Ir2Cd3 (space group P-3m1) by RPA@r2SCAN -> formation enthalpy 0.20 eV/atom
Ba3S2Se (space group P-3m1) by DFT-r2SCAN -> formation enthalpy -2.42 eV/atom